First-principles data

Tl2HfCl6 (space group Fm-3m, no. 225) was studied in r2SCAN meta-GGA, where its hole mass in the heaviest direction equals 1.906 mₑ, its holes' distance to the next band at their edge equals 0.07 eV, its mean mass of the heavier carrier equals 2.33 mₑ and its ratio of the heavier carrier's mean mass to the lighter one's equals 1.22. Within r2SCAN meta-GGA, NiCr2Se3S (space group Cm, no. 8) is found to have a hole mass in the heaviest direction of 1.52 mₑ, a holes' distance to the next band at their edge of 0.08 eV, an electrons' least distance to the next band, among the states near their edge of 0.17 eV and a holes' least distance to the next band, among the states near their edge of 0.00 eV. Within r2SCAN meta-GGA, KAuO2 (space group Cmcm, no. 63) is found to have a hole mass in the heaviest direction of 27.3 mₑ, a holes' distance to the next band at their edge of 0.09 eV, an electrons' least distance to the next band, among the states near their edge of 0.00 eV, a holes' least distance to the next band, among the states near their edge of 0.01 eV, a distance from the electrons' edge to the other spin's of 0.00 eV and a distance from the holes' edge to the other spin's of 0.00 eV. Within r2SCAN meta-GGA, BeZrN2 (space group P3m1) is found to have a hole mass in the heaviest direction of 1.38 mₑ, a holes' distance to the next band at their edge of 0.00 eV, an electrons' least distance to the next band, among the states near their edge of 3.32 eV and a holes' least distance to the next band, among the states near their edge of 0.00 eV.